Calculated properties

* reaction Ru(PhEt)(chd)* → Ru(cyclo[CH2CHCHCHCHCH])(PhEt)* + H* on Ru(0001), PhEt: ethylbenzene, chd: 1,3-cyclohexadiene: harmonic transition-state theory on RPBE//rev-vdW-DF2 (remark: an adsorbate's ring lies on the surface, and has nearly left its metal) log10(k<sub>rev</sub>/s⁻¹) at 300 °C, per site at unit coverages 0.7